Calculations on a Si atom (bonded to 1 H at 1.44 Å and 3 O at 1.61 to 1.64 Å; bonded to the added H; 2.6 Å into the amorphous SiO2 from the interface at the Si face (0001) of 4H-SiC) at an O vacancy with added 2 H (charge 0; 1.0 Å into the amorphous SiO2 from the interface at the Si face (0001) of 4H-SiC) in a stack of SiO₂ on the (0001) and (000-1) surfaces of 4H-SiC with HSE06 (remark: one small model of the interface) yield a q_Si (IAO, ground state) of 1.57 e.